- chalcopyrite AgGaSe2 (space group I-42d), electrons: HSE06 with spin–orbit coupling (PF/τ)_max (300 K) 1.4 ×10¹⁰ W/(m K² s), (PF/τ)_max (600 K) 3.7 ×10¹⁰ W/(m K² s), (PF/τ)_max (900 K) 6.7 ×10¹⁰ W/(m K² s)
- rhombohedral HoOF, for T = 600 K: r2SCAN median phonon MFP for thermal transport 9.2 nm, median speed of heat-carrying phonons 2.8 km/s, median phonon scattering time for heat-carrying modes 3.3 ps
- NiMnS₄ (space group C2/m, #12), for T = 300 K: r2SCAN+rVV10 3rd-order/2nd-order force ratio in percent for thermal displacements with classical statistics 17, percentage contribution of four-phonon processes to the scattering of heat-carrying phonons 6, percentage of κ_lat carried by phonon coherences 0.00
- EuCrO4 (space group I41/amd), at 600 K: r2SCAN phononic part of the thermal conductivity 3.0 W m⁻¹ K⁻¹, lattice thermal conductivity κ_pure of isotopically pure material 3.0 W m⁻¹ K⁻¹, κ_lat (grain size 100 nm) 2.4 W m⁻¹ K⁻¹, lattice thermal diffusivity 1.1 mm²/s, isochoric heat capacity Cv 2.66 MJ/(m³ K), heat-capacity-weighted anharmonic linewidth (% of frequency) 5.9
- ordered Sn₀.₈Ge₀.₂Te (space group I4, #79), negative charge carriers (e⁻): HSE06 with spin–orbit coupling 300 K Seebeck coefficient when doped to 1e+18 carriers per cubic centimeter -383 μV/K, 300 K Seebeck coefficient when doped to 1e+19 carriers per cubic centimeter -195 μV/K, 300 K Seebeck coefficient when doped to 1e+20 carriers per cubic centimeter -86 μV/K, 300 K Seebeck coefficient when doped to 1e+21 carriers per cubic centimeter -47 μV/K
- Mg2MnSnO6 (space group R3): r2SCAN+U u_rms,∥c(Mg, 298 K) 0.072 Å, rms vibrational amplitude of magnesium in a direction perpendicular to c at 298 K 0.066 Å, u_rms,∥c(Mn, 298 K) 0.052 Å, rms vibrational amplitude of manganese in a direction perpendicular to c at 298 K 0.050 Å, u_rms,∥c(Sn, 298 K) 0.054 Å, rms vibrational amplitude of tin in a direction perpendicular to c at 298 K 0.052 Å
- BaAgBiSe₃ (space group P2₁/m, #11), for T = 300 K: r2SCAN+rVV10 phononic part of the thermal conductivity 0.93 W m⁻¹ K⁻¹, lattice thermal conductivity κ_pure of isotopically pure material 0.93 W m⁻¹ K⁻¹, κ_lat (grain size 100 nm) 0.70 W m⁻¹ K⁻¹, lattice thermal diffusivity 0.66 mm²/s, isochoric heat capacity Cv 1.42 MJ/(m³ K), heat-capacity-weighted anharmonic linewidth (% of frequency) 5.9
- ZnGeAsP (space group Cc, #9): r2SCAN (remark: without LO-TO splitting) highest optical phonon frequency at Γ 375 cm-1
- NbRhGe (space group F4̄3m, #216): r2SCAN vibrational free energy F_vib at T = 50 K 36 meV per atom, vibrational free energy F_vib at T = 100 K 33 meV per atom, vibrational free energy F_vib at T = 200 K 18 meV per atom, vibrational free energy F_vib at T = 298 K -7 meV per atom, vibrational free energy F_vib at T = 600 K -127 meV per atom, vibrational free energy F_vib at T = 1000 K -345 meV per atom
- AgAuF6 (space group P312): r2SCAN piezoelectric stress coefficient e_33 maximized over crystal orientation 0.08 C m⁻², maximum longitudinal piezoelectric strain coefficient 9.9 pC/N, maximum shear piezoelectric coefficient d 21.5 pC/N, unsigned hydrostatic piezo coefficient d_h 0.0 pC/N, highest longitudinal piezoelectric coefficient g 104 mV m/N, highest electromechanical coupling constant K² (thickness mode) 0.1 %
- SrHPO₃·H₂O (space group P2₁/c, #14): r2SCAN+rVV10 average vibrational frequency of the strontium atoms 133 cm-1, average vibrational frequency of the hydrogen atoms 1607 cm-1, average vibrational frequency of the phosphorus atoms 586 cm-1, average vibrational frequency of the oxygen atoms 447 cm-1
- Ti₇NbN₈ (space group Fm3̄m, #225): r2SCAN vibrational free energy F_vib at T = 50 K 71 meV per atom, vibrational free energy F_vib at T = 100 K 70 meV per atom, vibrational free energy F_vib at T = 200 K 63 meV per atom, vibrational free energy F_vib at T = 298 K 50 meV per atom, vibrational free energy F_vib at T = 600 K -26 meV per atom, vibrational free energy F_vib at T = 1000 K -183 meV per atom
- monoclinic SiP₂O₇, for T = 300 K: r2SCAN lattice thermal conductivity along the a axis 11 W m⁻¹ K⁻¹, κ_L along b 6.8 W m⁻¹ K⁻¹, c-axis lattice thermal conductivity 10 W m⁻¹ K⁻¹
- CsCu₃O₂ (space group P3̄m1, #164), for T = 300 K: r2SCAN median v_g (heat carriers, lowest-κ direction) 0.96 km/s, median relaxation time of heat-carrying phonons along the lowest-κ direction 6.7 ps
- K₂NaGaAs₂ (space group Ibam, #72): r2SCAN and r2SCAN+rVV10 optical permittivity ε_opt 6.46, ionic permittivity 5.01, refractive index (RI) 2.54, optical anisotropy Δn 0.427, normal-incidence reflectivity from ε_∞ 0.189, high-frequency polarizability α_∞ 24.8 Å³ per formula unit
- hexagonal Ga2S3 (space group P61): r2SCAN electron Fröhlich parameter α_e 0.835, electron-polaron binding energy E_b 28 meV, electron polaron mass 0.33 m0, Frohlich coupling strength for holes 2.02, hole-polaron binding energy E_b 71 meV, polaron-renormalized hole effective mass 2.6 m0